rVV10 run on TiCr2S6 (C2/m), +1.5% uniaxial strain along [010], other dimensions held finished: mean distance to the nearest neighbour = 2.376 Å, shortest distance from S to its first shell of neighbours = 2.359 Å, longest distance from S to its first shell of neighbours = 2.437 Å
revPBE0 run on Tl3SeO3F3 (R3m) finished: onset of strong absorption (10 per μm) = 4.033 eV, reflectance at 589 nm = 11.45 %, refractive index at 589 nm = 2.023, extinction coefficient at 589 nm = 0.000, refractive index at 193 nm = 2.337, extinction coefficient at 193 nm = 0.347
HSE06 run on half-Heusler MgPtSn finished: calculated band gap = 0.00 eV
HSE06 run on Zn2BiSbO6 (R-3, #148) finished: calculated smallest direct gap = 3.666 eV, median energy of the optical transitions = 8.291 eV
r2SCAN run on ZrCd3 (Pm-3m, #221) finished: bulk modulus = 86 GPa
PBEsol run on Fe2Pt3Pd2 (C2/m, #12), all spins aligned parallel finished: volume = 14.1 Å³/atom
r2SCAN run on Rh2Co3 (Fmmm, #69), external pressure of 10 GPa finished: density of states within about 0.2 eV of the Fermi level = 1.076 states/eV per atom, spin polarisation near the Fermi level = -47.77 %, largest spin moment on one atom = 2.027 μB
r2SCAN+rVV10 run on HfFeSi (P4/nmm, #129) finished: formation energy = -0.59 eV/atom
r2SCAN+D3(BJ) run on C8H20AuF6N4P (C2/m, #12), external pressure of 1 GPa finished: calculated band gap = 3.69 eV
PBEsol run on NbRuCo (P63/mmc, #194) finished: bulk modulus = 270 GPa
HSE06 run on pyrite-type SiN2, [001] axis strained by +2.4%, remaining dimensions unchanged finished: electron effective mass = 0.58 m_e
r2SCAN run on IrCo3Ni3 (R3m) finished: density of states within about 0.2 eV of the Fermi level = 1.046 states/eV per atom, spin polarisation near the Fermi level = -66.98 %, largest spin moment on one atom = 2.025 μB
PBEsol+DMFT run on CoAg2Cu2Al5 (Cm, #8) finished: calculated band gap = 0.00 eV
MS1 run on Ba2CuAs2 (Cmc21, #36) (remark: doubtful: it includes the strain energy of another functional's geometry) finished: formation energy = -0.85 eV/atom
SOGGA11 run on AgAuBr4 (C2/m) finished: calculated band gap = 0.20 eV
PBEsol run on Mg2CdZnS4 (Cm) finished: hole mass (harmonic mean over directions) = 0.458 m_e
PBEsol run on Y2Zn2Cd (P4/mbm, #127) (remark: without LO-TO splitting) finished: highest zone-center phonon = 209 cm-1
PBEsol run on Ca2PtNi3 (R-3m, #166) finished: formation energy = -0.42 eV/atom
SevenNet-0 (machine-learned potential) run on Mo12IrPt3 (Fm-3) finished: formation energy = -0.22 eV/atom
MACE-MPA-0 (machine-learned potential) run on Ga2BN3 (Imm2, #44), external pressure of 10 GPa finished: lowest optical phonon at the zone centre (negative if imaginary) = 153.9 cm⁻¹
r2SCAN+rVV10 run on Ti5NbIr6 (Immm) finished: formation energy = -0.92 eV/atom
PBEsol run on Ta3VC4 (Pm-3m, #221), -0.8% [001] uniaxial strain finished: volume = 10.5 Å³/atom
HSEsol run on Bi2RuAlO6 (R-3, #148), (0001) in-plane biaxial strain of +1.5%, no out-of-plane cell relaxation finished: largest spin moment on one atom = 0.774 μB
r2SCAN run on BaTa3O8 (C2/m, #12) finished: formation energy = -2.99 eV/atom